Computed values

Crystal, System, Functional, Minimum silicon–nitrogen separation r_min [Å], Si–N distance (2nd to 3rd nearest N atoms) [Å], Distance between Si and its 4th closest N neighbour [Å], Minimum silicon–aluminum separation r_min [Å]
wurtzite aluminium nitride, "interstitial Si atom, charge +4", hybrid DFT (HSE06), 1.68, 1.78, 1.86, 2.34